First-principles data

| Crystal | Theory | Result |
|---|---|---|
| NiB (110)/LaCuO2 (01-12) stack | r2SCAN+rVV10 | minimum interfacial distance 1.93 Å; interface dipole 1.42 eV |
| hexagonal NbN (10-11)/Hf (0001) stack | r2SCAN+rVV10 | work of separation W_sep 3.98 J m-2; minimum interfacial distance 2.28 Å; work function of NbN minus that of Hf -1.04 eV |